With GGA-PBE, we obtain for CuGaSSe in Cc (-0.75% biaxial strain in the (001) plane) a unit-cell edge length a of 7.748 angstrom, a lattice constant b of 7.751 angstrom, a c lattice constant of 6.717 angstrom, a density of 4.901 g/cm^3, a nearest-neighbor distance averaged over all atoms of 2.338 angstrom and a minimum first-shell coordination distance d$_{min}$ of S of 2.287 angstrom. Calculations on 24R-CSi in No. 160 (at 8 GPa) with GGA-PBE yield a unit-cell edge length a of 3.059 angstrom, a c lattice constant of 60.02 angstrom, a density of 3.285 g/cm^3, a nearest-neighbor distance averaged over all atoms of 1.873 angstrom, a minimum first-shell coordination distance d$_{min}$ of Si of 1.872 angstrom and a maximum first-shell Si–neighbour separation r$_{max}$ of 1.880 angstrom. Measurements on CSi (21R (ccchcch stacking), R3m) at ambient pressure find a = 3.073, c = 52.78 Å (hexagonal axes). Measurements on CSi (phase not stated) at ambient pressure find a density of 3.21 g/cm³ (platelets). Calculations on rhombohedral S$_{2}$SnZn in No. 160 (-1.2% biaxial strain in the (0001) plane) with rev-vdW-DF2 yield a unit-cell edge length a of 3.788 angstrom, a density of 4.234 g/cm^3, a nearest-neighbor distance averaged over all atoms of 2.428 angstrom, a minimum first-shell coordination distance d$_{min}$ of S of 2.248 angstrom and a maximum first-shell S–neighbour separation r$_{max}$ of 2.607 angstrom. With GGA-PBEsol, we obtain for tetragonal Ba$_{2}$HfO$_{6}$Zr in No. 123 (-2.4% biaxial strain in the (110) plane) a unit-cell edge length a of 4.150 angstrom, a c lattice constant of 8.130 angstrom, a density of 7.602 g/cm^3, a nearest-neighbor distance averaged over all atoms of 2.215 angstrom, a minimum first-shell coordination distance d$_{min}$ of Ba of 2.874 angstrom and a maximum first-shell Ba–neighbour separation r$_{max}$ of 2.994 angstrom. With GGA-PBE, we obtain for rhombohedral Fe$_{9}$TaW$_{2}$ in No. 166 a unit-cell edge length a of 5.142 angstrom and a c lattice constant of 18.77 angstrom. With GGA-PBEsol, we obtain for monoclinic LiNbO$_{3}$ in No. 12 a unit-cell edge length a of 5.026 angstrom, a lattice constant b of 9.630 angstrom, a c lattice constant of 5.050 angstrom, a density of 4.102 g/cm^3, a nearest-neighbor distance averaged over all atoms of 1.967 angstrom and a lattice angle β of the conventional cell of 101.7 °. When LiNbO3 (trigonal, R3c) is measured, the density is 4.65 g/cm³. Calculations on cubic CdInLi$_{2}$ in No. 225 (at 2 GPa) with GGA-PBEsol yield a unit-cell edge length a of 6.482 angstrom, a density of 5.880 g/cm^3, a nearest-neighbor distance averaged over all atoms of 2.807 angstrom and an average nearest-neighbor distance at the 8-coordinate Cd site of 2.807 angstrom. Calculations on trigonal AlCNbTi in No. 164 (+1.5% biaxial strain in the (0001) plane) with GGA-PBEsol yield a unit-cell edge length a of 3.109 angstrom, a c lattice constant of 13.65 angstrom, a density of 5.225 g/cm^3, a nearest-neighbor distance averaged over all atoms of 2.324 angstrom, a minimum first-shell coordination distance d$_{min}$ of Ti of 2.118 angstrom and a maximum first-shell Ti–neighbour separation r$_{max}$ of 2.118 angstrom. With GGA-PBEsol, we obtain for monoclinic HfO$_{4}$Zr in No. 14 (+3% biaxial strain in the (001) plane) a unit-cell edge length a of 5.990 angstrom, a lattice constant b of 4.984 angstrom, a c lattice constant of 5.717 angstrom, a density of 7.086 g/cm^3, a nearest-neighbor distance averaged over all atoms of 2.087 angstrom and a minimum first-shell coordination distance d$_{min}$ of Zr of 2.091 angstrom. Calculations on tetragonal Ba$_{2}$HfO$_{4}$ in No. 139 (-1% uniaxial strain along [001]) with GGA-PBEsol yield a unit-cell edge length a of 4.154 angstrom, a c lattice constant of 13.31 angstrom, a density of 7.481 g/cm^3, a nearest-neighbor distance averaged over all atoms of 2.232 angstrom, a minimum first-shell coordination distance d$_{min}$ of O of 2.077 angstrom and a maximum first-shell O–neighbour separation r$_{max}$ of 2.082 angstrom. With GGA-PBE, we obtain for hexagonal Cl$_{3}$CoCs in No. 194 (no spin) a unit-cell edge length a of 7.301 angstrom, a c lattice constant of 5.813 angstrom, a density of 3.691 g/cm^3 and a nearest-neighbor distance averaged over all atoms of 2.618 angstrom. Experiment gives Cl3CoCs (hexagonal, CsNiCl3 type, P63/mmc) a = 7.19, c = 6.03 Å. Calculations on trigonal CdS$_{2}$Zn in No. 156 (+1% uniaxial strain along [0001]) with GGA-PBEsol yield a unit-cell edge length a of 3.920 angstrom, a c lattice constant of 19.75 angstrom, a density of 4.585 g/cm^3, a nearest-neighbor distance averaged over all atoms of 2.386 angstrom, a minimum first-shell coordination distance d$_{min}$ of Zn of 2.321 angstrom and a maximum first-shell Zn–neighbour separation r$_{max}$ of 2.378 angstrom.